{"compound": "anatase TiO2", "space_group": "#141", "system": "missing oxygen atom complexed with an aluminum atom occupying a titanium lattice site, net charge +1 e", "method": "r²SCAN", "remark": "such values missed their lab check, which had only other elements; HSE06 may give another structure", "initial-state Ti 2p binding-energy shift from the perfect crystal (one atom 2.6 Å from the defect's centre) [eV]": -0.44, "initial-state Ti 2p binding-energy shift from the perfect crystal (one atom 3.2 Å from the defect's centre, the lower in value of 2 sorts there) [eV]": -0.37, "initial-state Ti 2p binding-energy shift from the perfect crystal (one atom 3.2 Å from the defect's centre, the higher in value of 2 sorts there) [eV]": -0.02, "initial-state Ti 2p binding-energy shift from the perfect crystal (one atom 3.3 Å from the defect's centre) [eV]": -0.03, "initial-state Ti 2p binding-energy shift from the perfect crystal (one atom 3.5 Å from the defect's centre) [eV]": 0.20}